Computed values

- SbSe2 in C2: HSE06+D3 mean distance between the antimony site and the 3 closest atoms 2.763 angstrom
- Ba2Zn2PSbO in Cm: DFT-HSE06 mean distance between the antimony site and the 3 closest atoms 2.715 angstrom